Task: estimate the r2SCAN meta-GGA result for filled skutterudite BaFe4As12.
Answer: net spin moment 0.00 μB per atom

Task: estimate the r2SCAN meta-GGA result for ScTa5Ru6 [Cmmm, no. 65].
Answer: net spin moment 0.14 μB per atom